Simulation summary

Mn2 O9 Sr3 V1 (space group P2/c, no. 13); r2SCAN+U; separation of the two highest valence bands in the VBM spin channel: 0.19 eV
Cs4La3PuO8 (space group R-3m); r2SCAN; separation of the two highest valence bands in the VBM spin channel: 0.11 eV; energy spacing ΔE between the α- and β-spin valence-band tops: 2.87 eV
Bi1 Ca2 O5 Zn1 (space group Cmc21, no. 36); r2SCAN; separation of the two highest valence bands in the VBM spin channel: 0.00 eV
monoclinic cupric fluoride (space group P21/c, no. 14); r2SCAN; separation of the two highest valence bands in the VBM spin channel: 0.15 eV
Na2 Np1 Te3 (space group C2/m, no. 12); r2SCAN+rVV10; separation of the two highest valence bands in the VBM spin channel: 0.00 eV
Cs3 F7 U1 (space group Cm, no. 8); r2SCAN+U; separation of the two highest valence bands in the VBM spin channel: 0.09 eV
Mg1 O6 Ti3 (space group R-3, no. 148); r2SCAN+U; separation of the two highest valence bands in the VBM spin channel: 0.04 eV
Ag1 F6 Ru1 Tl1 (space group C2, no. 5); r2SCAN; separation of the two highest valence bands in the VBM spin channel: 0.64 eV